Simulation summary

Crystal, Space group, System, Theory, Result
aluminum orthotantalate (AlTaO4), "Pbcn, no. 60", nitrogen interstitial, "the study of a defect (r2SCAN, against HSE06's band edges)", "defect formation energy (DFE) with E_F at the center of the band gap, under defect-favoring growth conditions 6.23 eV; energy to form the interstitial from its elemental reservoir at a mid-gap Fermi level 5.20 eV"
Bi4V2O11, "P21/c, no. 14", chromium at the bismuth position, "the study of a defect (r2SCAN, against HSE06's band edges)", "defect formation energy (DFE) with E_F at the center of the band gap, under defect-favoring growth conditions 1.38 eV"
CuAu-ordered InGaP2, "P-4m2, no. 115", nickel at the gallium position, "the study of a defect (r2SCAN, against HSE06's band edges)", "defect formation energy (DFE) with E_F at the center of the band gap, under defect-favoring growth conditions 1.37 eV"
Cd4SeS3, Pmn21, interstitial H, "the study of a defect (r2SCAN, against HSE06's band edges)", "defect formation energy (DFE) with E_F at the center of the band gap, under defect-favoring growth conditions 1.24 eV"
Ca4Bi2O, "I4/mmm, no. 139", chlorine interstitial, "the study of a defect (r2SCAN+rVV10, against HSE06's band edges)", "defect formation energy (DFE) with E_F at the center of the band gap, under defect-favoring growth conditions 2.18 eV; energy to form the interstitial from its elemental reservoir at a mid-gap Fermi level -1.14 eV"
Mg2SeS, "P-4m2, no. 115", cobalt interstitial, "the study of a defect (r2SCAN, against HSE06's band edges)", "defect formation energy (DFE) with E_F at the center of the band gap, under defect-favoring growth conditions 1.56 eV; energy to form the interstitial from its elemental reservoir at a mid-gap Fermi level 1.56 eV"
CaC2-type barium dioxide, -, arsenic at the oxygen position, "the study of a defect (r2SCAN, against HSE06's band edges)", "defect formation energy (DFE) with E_F at the center of the band gap, under defect-favoring growth conditions 7.47 eV"
MgP2, Pna21, Ta on P's site, "the study of a defect (r2SCAN, against HSE06's band edges)", "defect formation energy (DFE) with E_F at the center of the band gap, under defect-favoring growth conditions 4.46 eV; E_form (lowest-energy defect site, midgap E_F, growth conditions favouring the defect) 4.46 eV"